OH/NH-terminated β-Si3N4(0001) (6.0 OH/nm², 6.0 NH/nm²), etch step (*N)SiF3 + HF(g) + H2O(g) → *NH + H2O(g) + SiF4(g) (HF breaking the last Si-N back bond, with H2O as the proton's relay; once the site has reacted with 2 HF), 1.50 nm² cell by HSE06-D3(BJ)//r²SCAN+rVV10 (remark: not checked against measurements; the adsorbed state has already changed a bond; the reference surface relaxed to a lower form; the surface is metastable, as it has a lower form) → pre-reaction coadsorption energy of the two molecules (negative values indicate binding) -1.19 eV
hydroxylated wz-ZnO(0001) with 5.6 bridging OH per nm², etch step *Zn + *OH + HF(g) + NH3(g) → *Zn-F + H2O(g) + NH3(g) (HF turning OH into H2O, with NH3 as the proton's relay), 1.08 nm² cell by RPBE//r²SCAN+rVV10 (remark: not checked against measurements; the polar slab has an unscreened field) → pre-reaction coadsorption energy of the two molecules (negative values indicate binding) -0.31 eV, relative energy of the separated products (separated reactants = 0) -0.47 eV, rxn energy (sep. reactants → sep. products, best site found) -0.58 eV, reaction energy before product desorption (relative to isolated reactants) -1.52 eV